{"compound": "gold atom replacing tungsten in a free-standing 2H-WSe2 monolayer", "method": "r2SCAN+rVV10+SOC", "remark": "such values missed their lab check", "transition level above valence band (0/-1) [eV]": 0.90, "transition level below conduction band (0/-1) [eV]": 0.51, "transition level relative to the vacuum level (0/-1) [eV]": -4.19, "transition level above valence band (-1/-2) [eV]": 1.81, "transition level below conduction band (-1/-2) [eV]": -0.40, "transition level relative to the vacuum level (-1/-2) [eV]": -3.28}
{"compound": "alpha-Si3N4", "system": "tin-on-silicon substitution, at the 6c position, 4 × N at ⟨d⟩ = 1.74 Å", "method": "HSE06", "remark": "the host's gap may be too narrow", "transition level above valence band (0/-2) [eV]": 4.50, "transition level below conduction band (0/-2) [eV]": 1.63}
{"compound": "B-Ta2O5", "system": "zinc-on-tantalum substitution", "method": "G₀W₀@r2SCAN + r2SCAN relaxation energies", "remark": "the host's gap is unsure; the carriers probably lie mostly on the host's atoms; a doubtful quasiparticle; not converged with the cell's size; not checked against measurements", "transition level above valence band (+1/-3) [eV]": 1.40}
{"compound": "tetragonal BaTiO3", "system": "chromium interstitial defect", "method": "HSE06", "remark": "the perfect host is probably unstable at 0 K; a lower state may be missing; less sure for a partly filled d or f shell; a charge may not be stable; an unsure finite-size correction; the host's gap is unsure; this method missed its lab check", "transition level above valence band (+6/+5) [eV]": 0.27, "transition level below conduction band (+6/+5) [eV]": 3.10}
{"compound": "zinc-blende SiGe", "space_group": "F-43m", "system": "Cd on Si's site, an ordered alloy, net spin 2 μB at charge 0 and 1 μB at charge -1", "method": "DD-r2SCAN", "remark": "the spin is unsure", "transition level above valence band (0/-1) [eV]": 0.28, "transition level below conduction band (0/-1) [eV]": 0.82}
{"compound": "monoclinic InGaZnO4", "space_group": "P2/m, No. 10", "system": "zinc antisite on the gallium site, cation-ordered cell, M = 2 μB at charge +1, M = 1 μB at charge 0, metastable structure in charge state +1", "method": "DD-r2SCAN", "transition level above valence band (+1/0) [eV]": 0.61, "transition level below conduction band (+1/0) [eV]": 3.47}
{"compound": "free-standing WSi2N4 monolayer with Nb at the W site", "method": "r2SCAN+rVV10+SOC", "remark": "a carrier spreads over the cell; such values missed their lab check", "transition level above valence band (0/-1) [eV]": 0.45, "transition level below conduction band (0/-1) [eV]": 1.78, "transition level relative to the vacuum level (0/-1) [eV]": -4.76}
{"compound": "diamond-cubic Ge", "system": "lattice vacancy, ground-state configuration in each charge state", "method": "DD-r2SCAN", "remark": "the spin is unsure", "transition level above valence band (0/-1) [eV]": 0.11, "pressure coefficient of the transition level's height above the valence band (0/-1) [meV/GPa]": 26, "pressure coefficient of the transition level's depth below the conduction band (0/-1) [meV/GPa]": 22}
{"compound": "3C-SiC", "system": "cobalt-on-carbon substitution", "method": "HSE06", "remark": "less sure for a partly filled d or f shell; this method missed its lab check", "transition level above valence band (+2/+1) [eV]": 0.75, "transition level below conduction band (+2/+1) [eV]": 1.48}
{"compound": "monoclinic HfO2", "system": "fluorine-on-oxygen substitution complexed with a missing oxygen atom, ground-state configuration in each charge state", "method": "HSE06", "remark": "its two charges lie on unlike sites or axes; not checked against measurements", "transition level above valence band (+1/0) [eV]": 5.01, "pressure coefficient of the transition level's height above the valence band (+1/0) [meV/GPa]": 3, "pressure coefficient of the transition level's depth below the conduction band (+1/0) [meV/GPa]": -3}
{"compound": "interstitial O in amorphous In-Ga-Zn oxide (In:Ga:Zn = 2:1:3)", "system": "at a site where it rests at charge 0 as a peroxide ion, with O bonded to In at 2.16 Å, In at 2.25 Å, In at 2.29 Å, and O bonded to Zn at 2.07 Å, Zn at 2.10 Å", "method": "r2SCAN", "remark": "a learned potential made the glass; not checked against measurements, and a related check on crystals missed; one site in one model; includes a lasting rearrangement of the glass", "transition level above valence band (0/-2) [eV]": 0.49}
{"compound": "m-ZrO2", "system": "fluorine interstitial defect", "method": "DD-RSH-CAM", "remark": "a lower state may be missing; the guest may have taken a host atom's site; this method missed its lab check", "transition level above valence band (+3/+1) [eV]": 1.51, "transition level below conduction band (+3/+1) [eV]": 4.78, "transition level above valence band (+1/-1) [eV]": 2.61, "transition level below conduction band (+1/-1) [eV]": 3.68}
{"compound": "zinc-blende ZnS", "space_group": "F-43m", "system": "Sn on Zn's site, net spin 0 μB at charge +2 and 1 μB at charge +1", "method": "r2SCAN", "remark": "this method missed its lab check", "transition level above valence band (+2/+1) [eV]": 1.06, "transition level below conduction band (+2/+1) [eV]": 1.65}
{"compound": "single Ru impurity in organosilicate low-k glass (SiCOH) with one methyl group for each three Si", "system": "lowest-energy site per supercell, averaged over supercells", "method": "r2SCAN", "remark": "not checked against measurements; the glass is a bond-switching model", "transition level above valence band (+2/+1) [eV]": 1.14, "transition level above valence band (+1/0) [eV]": 2.51, "transition level above valence band (0/-1) [eV]": 4.97}
{"compound": "Re_Pt point defect in suspended monolayer 1T-PtSe2", "method": "HSE06", "remark": "such values missed their lab check", "transition level above valence band (+1/0) [eV]": -0.02, "transition level below conduction band (+1/0) [eV]": 2.00, "transition level relative to the vacuum level (+1/0) [eV]": -6.16}
{"compound": "diamond cubic Si", "space_group": "Fd-3m, No. 227", "system": "zinc interstitial defect", "method": "HSE06", "remark": "a lower state may be missing; a less sure level; this method missed its lab check", "transition level above valence band (+2/+1) [eV]": 0.32, "transition level below conduction band (+2/+1) [eV]": 0.82}